Computed values

At the r²SCAN level, Ta4ReTe10 (Cm, no. 8) (+1% isotropic strain within the (001) plane) shows a calculated electronic band gap of 0.00 eV.
At the HSE06 level, TaPtGe (Pnma, no. 62) shows a calculated electronic band gap of 0.00 eV.